DFT results

Formula & Space group & System & Theory & Remark & Result \\
\hline
Mg$_2$La$_2$Pd & I4/mmm & ε$_{biax}$ = +3% in the (001) plane & PBEsol+DMFT & - & maximum PM-phase persistent d-shell moment 0.016 μ_B; max. d-shell μ$_{inst}$ 0.748 μ_B; quasiparticle mass enhancement factor m*/m$_b$ 1.003 \\
PdPtNi$_2$GeSi & P4mm & -2.4% axial strain in the [110] direction & WC & - & near-Fermi-level density of states (DOS, window half-width ≈ 0.2 eV) 0.190 states/eV per atom \\
ordered Hf$_{0.5}$Zr$_{0.5}$N & I4$_1$/amd & - & r2SCAN meta-GGA & - & V/N 11.8 Å³ per atom \\
KRb2Cu3As2 & R-3m & - & DFT (PBEsol) & - & Θ$_D$ (elastic) 159.3 K \\
Ru$_2$Al$_7$ & P$\bar{3}$1m & - & DFT (PBEsol) & doubtful & near-Fermi-level density of states (DOS, window half-width ≈ 0.2 eV) 0.557 states/eV per atom \\
RbCsAuBi & Ama2 & - & HSE06 hybrid DFT & - & computed minimum vertical band gap 1.274 eV; G$_H$ 4.68 GPa; VRH Young's modulus 12.50 GPa; Poisson's ratio from the Hill-averaged bulk and shear moduli 0.336; polycrystalline longitudinal elastic wave velocity v$_l$ 1.772 km s⁻¹; transverse acoustic velocity v$_T$ in polycrystalline form 0.881 km s⁻¹ \\
gold(I) fluoride & I4/mmm & - & DFT-LDA & - & lowest zone-centre optic mode frequency (negative when imaginary) -31.20 cm-1 \\
K$_2$Cd$_2$OSe$_2$ & C2/m & ε$_{biax}$ = +1.5% in the (010) plane & evGW@r2SCAN & - & computed minimum vertical band gap 2.833 eV \\